Calculated properties

Y4NiMn3O12 (P-1, No. 2) | r2SCAN+U | stiffness matrix element C24 -3.2 GPa | stiffness matrix element C25 -0.6 GPa | stiffness matrix element C26 -1.6 GPa | stiffness matrix element C34 -1.3 GPa | stiffness matrix element C35 6.9 GPa | stiffness matrix element C36 15.7 GPa
La2Ni4ZnGe3 (P-4m2) | r2SCAN | stiffness matrix element C11 199 GPa | stiffness matrix element C12 50.7 GPa | stiffness matrix element C13 101 GPa | stiffness matrix element C33 157 GPa | stiffness matrix element C44 46.4 GPa | stiffness matrix element C66 18.3 GPa